DFT results

Compound, Method, Remark, log10 of the forward rate coefficient in s⁻¹ at 200 °C, log10 of the forward rate coefficient in s⁻¹ at 300 °C, log10 of the forward rate coefficient in s⁻¹ at 400 °C, "log₁₀(k_−1/s⁻¹), reverse step, per site with θ = 1 for each reacting adsorbate, T = 300 °C"
"loss of one H atom from adsorbed CH2CHCH2 to the Ir(211) surface, leaving CH2CCH2* and H*", harmonic transition-state theory on r2SCAN+rVV10//rev-vdW-DF2, the same calculation in rev-vdW-DF2 missed its lab check on barriers, 6.1, 7.2, 8.0, 7.6